First-principles data

Formula & Symmetry & Case & Method & Theoretical band-gap energy [eV] \\
\hline
trigonal In4SbAs3 & No. 156 & -1.6% biaxial strain parallel to (0001) & PBE & 0.00 \\